Simulation summary

GGA-PBEsol gives the (100) surface of CeFeCoP2 (space group I-4m2) (7.5 Å film) (remark: doubtful: it includes the strain energy of another functional's geometry) a surface energy of 1.89 J/m². GGA-PBEsol gives a rutile SnO2(100) slab (film 7.2 angstroms in thickness) a surface energy of 1.29 J/m². WC predicts that the (10-10) surface of hcp Ir (space group P63/mmc) (14.1 Å film) (remark: doubtful: it includes the strain energy of another functional's geometry) has a surface energy of 2.62 J/m². SevenNet-l3i5 (machine-learned potential) gives a γ-SnF2(001) slab (space group P4_12_12) (film 12.4 angstroms in thickness) a surface energy of 0.06 J/m².